Crystal, Symmetry, Method, Remark, Result, lab value
CaB2O4(001) covered by rhombohedral Al2O3(0001), -, r2SCAN+rVV10, -, work of separation (WoS) 1.00 J m⁻²; shortest distance across the interface 1.80 Å; interface dipole barrier 0.375 eV, -
TiO2(112) (I41/amd) on top of AlAs(110), -, r2SCAN+rVV10 with HSE06 band edges, -, valence band offset Ev(TiO2) − Ev(AlAs) -3.13 eV; conduction band offset Ec(TiO2) − Ec(AlAs) -1.52 eV, -
InGaO3(0001) on top of Pr2O2S(0001), -, r2SCAN+rVV10 with HSE06 band edges, 4f levels left out, valence band offset Ev(InGaO3) − Ev(Pr2O2S) -1.05 eV; conduction band offset Ec(InGaO3) − Ec(Pr2O2S) -1.63 eV, -
anti-CdI2-type Ta2C, -, r2SCAN, -, formation energy per atom -0.70 eV per atom, formation enthalpy -202.92 kJ/mol (298 K)
SnO monolayer on a Pd(111) electrode, -, r2SCAN+rVV10, the sheet didn't stay whole, unrelaxed work of separation W_sep 2.43 J m⁻²; interfacial separation d_int 2.17 Å; work function Φ of the contact 5.32 eV; vacuum level change (sheet-covered minus bare surface) -1.21 eV, -
KErS2(10-14) on top of cubic GeTe(110), -, r2SCAN+rVV10 with HSE06 band edges, 4f levels left out, valence band offset Ev(KErS2) − Ev(GeTe) -1.57 eV; conduction band offset Ec(KErS2) − Ec(GeTe) 1.35 eV, -
Pm-3m TiRu(100) on I41/a ZrGeO4(001), -, r2SCAN+rVV10, -, shortest distance across the interface 1.96 Å; interface dipole barrier 0.254 eV, -
orthorhombic perovskite-type SrHfO3(001)–Ta(110) interface, -, r2SCAN+rVV10, this method failed a lab check: a work of adhesion's change between two substrates, interfacial cleavage energy 2.17 J m⁻²; work of adhesion Wad (at most 2γ_metal) 2.17 J m⁻²; contact angle 104 °, -
rhombohedral Hf4N3, "R-3m, No. 166", r2SCAN, -, mass density 13.58 g/cc; formation energy with respect to competing phases 6 meV atom⁻¹; energy of cohesion 7.44 eV per atom; density of states at the Fermi level 0.30 per eV per atom, -
"TaO2(101)/CaP(10-10) interface, fit 2", -, r2SCAN+rVV10 with HSE06 band edges, this method failed a lab check: a barrier's change between two metals on one substrate, n-type SBH 0.170 eV; p-type SBH 0.856 eV, -
ZnSc2O4, Pnma, r2SCAN, -, formation energy per atom -3.13 eV per atom, -
interface of ZnSe with Hg0.4375Zn0.5625S on GaAs(001), -, HSE06 + spin-orbit coupling, -, conduction band offset Ec(Hg0.4375Zn0.5625S) − Ec(ZnSe) -0.892 eV; valence band offset Ev(ZnSe) − Ev(Hg0.4375Zn0.5625S) 0.287 eV; calculated band gap of ZnSe 2.32 eV; calculated band gap of Hg0.4375Zn0.5625S 1.71 eV, -
SrO(100) covered by V6Si5(010), -, r2SCAN+rVV10, -, shortest distance across the interface 1.89 Å; interface dipole barrier 3.26 eV, -
Ag2SiO3(001) covered by ThTe(110), -, r2SCAN+rVV10, -, shortest distance across the interface 2.12 Å; interface dipole barrier -1.79 eV, -
Ga2Se3(010) covered by Rb2O(110), -, r2SCAN+rVV10, -, work of separation (WoS) 1.18 J m⁻²; shortest distance across the interface 1.75 Å; interface dipole barrier -1.70 eV, -
amorphous Ta0.8Hf0.2O2.4 in contact with 4H-SiC, -, dielectric-dependent PBE0, a learned potential made the glass, calculated gate dielectric bandgap 5.76 eV, -
Ni/InGaAs2(001) Schottky contact, -, r2SCAN with HSE06 band edges, this method failed a lab check: a barrier's change between two contacts on one III–V crystal; this method failed a lab check: a barrier's change between two nitrides or other such compounds on Si or Ge, n-type SBH 0.0912 eV; p-type SBH 0.428 eV, -
Fm-3m KCl(100) on I41/amd CaCrO4(110), -, r2SCAN+rVV10 with HSE06 band edges, -, valence band offset Ev(KCl) − Ev(CaCrO4) 0.689 eV; conduction band offset Ec(KCl) − Ec(CaCrO4) 3.72 eV, -
WC(10-10) covered by Co2FeSi(100), -, r2SCAN+rVV10, -, work of separation (WoS) 5.81 J m⁻²; shortest distance across the interface 2.04 Å; ΔΦ (Co2FeSi relative to WC) -1.23 eV, -
Gd2O3(110) covered by PtSn2(110), -, r2SCAN+rVV10, -, shortest distance across the interface 2.12 Å; interface dipole barrier 1.65 eV, -
Ga/AlGaSb2(001) Schottky contact, -, r2SCAN, -, interfacial energy 0.490 J m⁻², -
Lu2Ti2O7(110) covered by Re(0001), -, r2SCAN+rVV10, this method failed a lab check: work of separation, work of separation (WoS) 1.18 J m⁻², -
KMgF3(100) covered by orthorhombic SrZrO3(010), -, r2SCAN+rVV10, -, work of separation (WoS) 2.06 J m⁻²; shortest distance across the interface 1.98 Å; interface dipole barrier -0.884 eV, -
R-3m Ca2AsI(0001) on P63/mmc WS2(0001), -, r2SCAN+rVV10 with HSE06 band edges, -, valence band offset Ev(Ca2AsI) − Ev(WS2) 0.415 eV; conduction band offset Ec(Ca2AsI) − Ec(WS2) 1.01 eV, -
GeS/SnSe2 bilayer, -, r2SCAN+rVV10 with HSE06 band edges, -, conduction band offset Ec(GeS) − Ec(SnSe2) 1.78 eV, -
MgNb2O6(110) covered by Ta2C(10-10), -, r2SCAN+rVV10, this method failed a lab check: work of separation, work of separation (WoS) 2.71 J m⁻², -
SnO2(100) covered by KPrO2(0001), -, r2SCAN+rVV10, -, work of separation (WoS) 0.522 J m⁻²; shortest distance across the interface 2.79 Å; interface dipole barrier -3.93 eV, -
TiN(100) covered by MoSi2(001), -, r2SCAN+rVV10, -, work of separation (WoS) 1.55 J m⁻²; shortest distance across the interface 1.84 Å; ΔΦ (MoSi2 relative to TiN) 1.80 eV, -
interface of BaZrO3 with KNbO3 on SrZrO3(001), -, a dielectric-dependent hybrid + spin-orbit coupling, -, valence band offset Ev(BaZrO3) − Ev(KNbO3) -0.641 eV; calculated band gap of BaZrO3 5.28 eV; calculated band gap of KNbO3 2.67 eV, -
"CuAl2(101) covered by Cu3Al(100), fit 2", -, r2SCAN+rVV10, -, work of separation (WoS) 2.89 J m⁻²; shortest distance across the interface 2.38 Å; ΔΦ (Cu3Al relative to CuAl2) 0.257 eV, -
hexagonal KBaHg6, "P-6m2, No. 187", r2SCAN, -, formation energy per atom -0.37 eV per atom, -
PbBi2Te4 on In2Se3-tet, -, r2SCAN+rVV10 with HSE06 band edges, -, conduction band offset Ec(PbBi2Te4) − Ec(In2Se3-tet) -0.994 eV, -